DFT results

Calculations on a C atom (in a molecule with no bond to the surface; bonded to 3 H and C; one of 9 alike) of intact adsorbed Ta(NtBu)(NEt2)3 on (0001) surface of β-Si3N4 with NH2 and NH coverages of 6.0 and 6.0 nm⁻² (coverage 0.67 per nm²) with r2SCAN on r2SCAN+rVV10 geometries yield a Bader charge of C (ground state) of 0.06 e, a Bader charge of C (with the core hole, counting its charge) of -1.09 e, an adsorbate's gain of Bader electrons with the core hole (which overstates the charge transfer) of 0.06 and a range of the initial-state C 1s shifts over the like atoms (highest less lowest) of 0.36 eV.